crystal	symmetry	case	theory	result
Tl6UO12	R-3	-	r²SCAN	elastic constant (C15) 6.2 GPa
LiNdGeO₄	Pbcn	-	r²SCAN	mean Bader basin volume (Li) 3.0 Å³; mean Bader basin volume (Nd) 16.0 Å³; mean Bader basin volume (Ge) 7.3 Å³; mean Bader basin volume (O) 14.0 Å³
Ru4ZnP2	Pnma	-	r²SCAN	mean Bader basin volume (Ru) 14.6 Å³; mean Bader basin volume (Zn) 11.2 Å³; mean Bader basin volume (P) 11.9 Å³
Ag₄GaSn	Imma	-	r²SCAN	reflectance (450 nm) 69 %; reflectance (550 nm) 64 %; reflectance (633 nm) 66 %; reflectance (650 nm) 67 %
Sc₅Mg₂Rh₂Ga	P4/mbm	-	r²SCAN	interband ε2 (3 eV) 12; interband ε2 (5 eV) 11
C₇H₅FO₂	P2₁/c	-	r2SCAN+rVV10	electrons per atom (filled shells, C 2p) 2.6; band centre from the valence band top (filled shells, C 2p) -4.63 eV; electrons per atom (filled shells, H 1s) 0.6; band centre from the valence band top (filled shells, H 1s) -5.86 eV; electrons per atom (filled shells, O 2p) 4.7; band centre from the valence band top (filled shells, O 2p) -3.96 eV
BaSnTe₂	P2₁/c	-	r2SCAN+rVV10	mean electron mass 0.38 electron masses
Na₂Ca₂NpO₆	C2/m	-	r²SCAN	site moments (Np) 1.01 μB
CaO₂	Pna2₁	-	r²SCAN	mean Bader basin volume (Ca) 11.4 Å³; mean Bader basin volume (O) 12.9 Å³
Sr₃BiAlO₆	P2₁/c	-	r²SCAN	energy above hull 0.0 meV/atom; cohesive energy 5.34 eV/atom; density 6.06 g/cm³; formation energy with spin-orbit coupling -2.730 eV/atom
Hf2TiIr2In3	Amm2	-	r²SCAN	nearest neighbours (Ti–Ir) 2.69 Å; nearest neighbours (Hf–Ir) 2.75 Å; nearest neighbours (Ir–In) 2.89 Å
Ag₂BiSbTe₄	P2/m	antimony-121 Mössbauer spectra	r2SCAN+rVV10	isomer shift against InSb (Sb) -6.16 mm/s; quadrupole coupling (Sb) 0.21 mm/s